With r2SCAN meta-GGA, we obtain for NiAs-type molybdenum mononitride (P63/mmc, #194) (+5.4% [11-20]/[1-100] shear strain) an average nearest-neighbor distance of 2.168 Å, a shortest N nearest-neighbour distance of 2.168 Å and a longest N bond length in the first coordination shell of 2.181 Å.

With DFT (PBEsol), we obtain for La2AlLuO6 (lanthanum aluminum lutetium oxide) (Pm, #6) (under uniaxial strain of +2% in the [001] direction, other dimensions fixed) an average nearest-neighbor distance of 2.027 Å, a shortest O nearest-neighbour distance of 1.777 Å and a longest O bond length in the first coordination shell of 2.461 Å.

Calculations on Ir5NiSe8 (iridium nickel selenide) (F-43m, #216) (cell parameters taken from Co5NiSe8) with r2SCAN meta-GGA yield an average nearest-neighbor distance of 2.262 Å and an average Ir-site bond length (first coordination sphere) of 2.385 Å.

With DFT (PBEsol), we obtain for PbFCl-type gadolinium oxychloride (under uniaxial strain of +3% in the [001] direction, other dimensions fixed) an average nearest-neighbor distance of 2.538 Å, a shortest Cl nearest-neighbour distance of 3.076 Å and a longest Cl bond length in the first coordination shell of 3.903 Å.

With HSE06+D3, we obtain for titanium trisulfide (P21/m, #11) (+1.5% [010]/[001] shear strain) an average nearest-neighbor distance of 2.225 Å, a shortest S nearest-neighbour distance of 2.013 Å and a longest S bond length in the first coordination shell of 2.632 Å.

Calculations on CdZn4O5 (cadmium zinc oxide) (Immm, #71) (cell parameters taken from MgZn4O5) with r2SCAN meta-GGA yield an average nearest-neighbor distance of 2.073 Å and a mean bond length between the Cd site and its 6 nearest neighbours of 2.226 Å.

With HSE06 hybrid DFT, we obtain for FrLiHgS2 (francium lithium mercury sulfide) (I-4m2, #119) (cell parameters taken from FrLiHgSe2) an average nearest-neighbor distance of 2.879 Å and a mean bond length between the S site and its 4 nearest neighbours of 2.614 Å.

Calculations on Pd2AgCu2In intermetallic (P3m1, #156) (cell parameters taken from Ni2AgCu2In) with DFT (PBEsol) yield an average nearest-neighbor distance of 2.536 Å and an average Pd-site bond length (first coordination sphere) of 2.694 Å.

With r2SCAN meta-GGA, we obtain for V3Ni intermetallic (Pm-3n, #223) (under uniaxial strain of -3% in the [111] direction, other dimensions fixed) an average nearest-neighbor distance of 2.361 Å, a shortest Ni nearest-neighbour distance of 2.550 Å and a longest Ni bond length in the first coordination shell of 2.588 Å.

Calculations on Pd6NiSn intermetallic (P4/mmm, #123) (cell parameters taken from Pd6NiGa) with r2SCAN meta-GGA yield an average nearest-neighbor distance of 2.690 Å and a mean bond length between the Sn site and its 12 nearest neighbours of 2.745 Å.

With r2SCAN meta-GGA, we obtain for MnFe3Co3 (Fmm2) (+2.4% uniaxial strain along [010], other dimensions held) an average nearest-neighbor distance of 2.444 Å, a shortest Co nearest-neighbour distance of 2.424 Å and a longest Co bond length in the first coordination shell of 2.522 Å.

With r2SCAN meta-GGA, we obtain for V4Co5Sb5 (vanadium cobalt antimonide) (I-4, #82) ((100) in-plane biaxial strain of +2%, no out-of-plane cell relaxation) an average nearest-neighbor distance of 2.424 Å, a shortest V nearest-neighbour distance of 2.366 Å and a longest V bond length in the first coordination shell of 2.547 Å.

Calculations on Cd2Al intermetallic (Immm, #71) (cell parameters taken from Ag2Al) with r2SCAN meta-GGA yield an average nearest-neighbor distance of 2.759 Å and an average Cd-site bond length (first coordination sphere) of 2.905 Å.

With r2SCAN meta-GGA, we obtain for MoRuCo intermetallic (Amm2, #38) ((001) in-plane biaxial strain of +1%, no out-of-plane cell relaxation) an average nearest-neighbor distance of 2.578 Å, a shortest Mo nearest-neighbour distance of 2.564 Å and a longest Mo bond length in the first coordination shell of 2.879 Å.

Calculations on M'-type yttrium tantalate (+1.2% [010]/[001] shear strain) with HSE06 hybrid DFT yield an average nearest-neighbor distance of 1.970 Å, a shortest Ta nearest-neighbour distance of 1.864 Å and a longest Ta bond length in the first coordination shell of 2.198 Å.

Calculations on Zr3Ir2Cu intermetallic (Cmmm, #65) (under uniaxial strain of -4.5% in the [001] direction, other dimensions fixed) with r2SCAN meta-GGA yield an average nearest-neighbor distance of 2.780 Å, a shortest Cu nearest-neighbour distance of 2.769 Å and a longest Cu bond length in the first coordination shell of 2.792 Å.

With r2SCAN meta-GGA, we obtain for Ca5Pt4 intermetallic (C2/m, #12) ((001) in-plane biaxial strain of +2.25%, no out-of-plane cell relaxation) an average nearest-neighbor distance of 2.864 Å, a shortest Ca nearest-neighbour distance of 2.880 Å and a longest Ca bond length in the first coordination shell of 3.309 Å.

With DFT (PBEsol), we obtain for InWN3 (indium tungsten nitride) (Pmc21, #26) ((001) in-plane biaxial strain of +3%, no out-of-plane cell relaxation) an average nearest-neighbor distance of 1.954 Å, a shortest N nearest-neighbour distance of 1.819 Å and a longest N bond length in the first coordination shell of 2.000 Å.

With DFT (PBEsol), we obtain for Cr4Al11 intermetallic (P-1, #2) (under uniaxial strain of +3.6% in the [100] direction, other dimensions fixed) an average nearest-neighbor distance of 2.524 Å, a shortest Al nearest-neighbour distance of 2.475 Å and a longest Al bond length in the first coordination shell of 3.323 Å.

Calculations on Au3Ni4In2 intermetallic (C2/m, #12) ((001) in-plane biaxial strain of +2%, no out-of-plane cell relaxation) with r2SCAN meta-GGA yield an average nearest-neighbor distance of 2.660 Å, a shortest In nearest-neighbour distance of 2.636 Å and a longest In bond length in the first coordination shell of 2.949 Å.

With r2SCAN meta-GGA, we obtain for RbGeBi (P63mc, #186) (+1.8% [1-100]/[0001] shear strain) an average nearest-neighbor distance of 3.070 Å, a shortest Rb nearest-neighbour distance of 3.540 Å and a longest Rb bond length in the first coordination shell of 4.314 Å.

Calculations on Ir4Ni3Ag intermetallic (P-4m2, #115) (cell parameters taken from Co4Ni3Ag) with r2SCAN meta-GGA yield an average nearest-neighbor distance of 2.510 Å and a mean bond length between the Ir site and its 12 nearest neighbours of 2.538 Å.

With HSE06 hybrid DFT, we obtain for ScIn2BN4 (R3m, #160) (cell parameters taken from In2AlBN4) an average nearest-neighbor distance of 1.858 Å and a mean bond length between the Sc site and its 4 nearest neighbours of 2.002 Å.

With r2SCAN meta-GGA, we obtain for ZnSb2 (zinc antimonide) (P-3m1, #164) (cell parameters taken from CdSb2) an average nearest-neighbor distance of 3.035 Å and a mean bond length between the Zn site and its 6 nearest neighbours of 3.064 Å.

With r2SCAN meta-GGA, we obtain for Pb4GeS5 (I4, #79) ((001) in-plane biaxial strain of -2.4%, no out-of-plane cell relaxation) an average nearest-neighbor distance of 2.726 Å, a shortest Pb nearest-neighbour distance of 2.875 Å and a longest Pb bond length in the first coordination shell of 3.051 Å.

Calculations on Cr3Au intermetallic (Pm-3n, #223) (cell parameters taken from V3Au) with r2SCAN meta-GGA yield an average nearest-neighbor distance of 2.491 Å and a mean bond length between the Cr site and its 14 nearest neighbours of 2.812 Å.

Calculations on Zr3Co2Cu intermetallic (P4/mmm, #123) ((001) in-plane biaxial strain of +1%, no out-of-plane cell relaxation) with r2SCAN meta-GGA yield an average nearest-neighbor distance of 2.772 Å, a shortest Co nearest-neighbour distance of 2.757 Å and a longest Co bond length in the first coordination shell of 3.232 Å.

Calculations on RhCo3Ag3Cu intermetallic (P-4m2, #115) ((110) in-plane biaxial strain of -2.25%, no out-of-plane cell relaxation) with DFT (PBEsol) yield an average nearest-neighbor distance of 2.543 Å, a shortest Rh nearest-neighbour distance of 2.647 Å and a longest Rh bond length in the first coordination shell of 2.708 Å.

With r2SCAN meta-GGA, we obtain for TiMo3 intermetallic (Fm-3m, #225) ((111) in-plane biaxial strain of +3%, no out-of-plane cell relaxation) an average nearest-neighbor distance of 2.725 Å, a shortest Ti nearest-neighbour distance of 2.730 Å and a longest Ti bond length in the first coordination shell of 2.798 Å.

Calculations on Zr8In4Cd3Ga intermetallic (I4/mmm, #139) (under uniaxial strain of -1.5% in the [001] direction, other dimensions fixed) with r2SCAN meta-GGA yield an average nearest-neighbor distance of 3.048 Å, a shortest In nearest-neighbour distance of 3.106 Å and a longest In bond length in the first coordination shell of 3.141 Å.

Calculations on BaCdS2O8 (R-3) (on the lattice of BaMnS2O8) with r2SCAN meta-GGA yield an average nearest-neighbor distance of 1.661 Å and a mean bond length between the Cd site and its 6 nearest neighbours of 2.288 Å.

With r2SCAN meta-GGA, we obtain for Nb15Co intermetallic (Cmmm, #65) (under uniaxial strain of +1.6% in the [010] direction, other dimensions fixed) an average nearest-neighbor distance of 2.783 Å, a shortest Nb nearest-neighbour distance of 2.727 Å and a longest Nb bond length in the first coordination shell of 3.363 Å.